Computed values

compound & symmetry & case & method & remark & result & experimental value \\
\hline
2-manganese tetraphosphide & - & on the r2SCAN structure & HISS & - & theoretical bandgap energy 2.01 eV & MnP4 (monoclinic 8-layer (8L), C2/c): band gap 0.28 eV (single crystal, thermal gap, twice the resistivity activation energy, resistivity vs temperature) \\
terbium manganite (TbMnO$_3$) & Pnma, orthorhombic & - & r2SCAN+U & with HSE06's ε∞ & top Γ-point phonon frequency ν$_{max}$ with the long-range dipole-dipole (LO-TO) correction 703 cm^-1 & - \\